According to EAM (force field), Ni5Pt3Zr in Imm2 has a volume of 13 Å3/atom.

At the PET-OMAD-S (machine-learned potential) level, CaH2N2Sr3 in R-3m shows a volume of 18 Å3/atom.

According to PET-OMAD-S (machine-learned potential), Cu2Al3 in C2/m has a volume of 14 Å3/atom.

According to r²SCAN, Cd3PbSSeTe2 in Fmmm has a volume of 27 Å3/atom.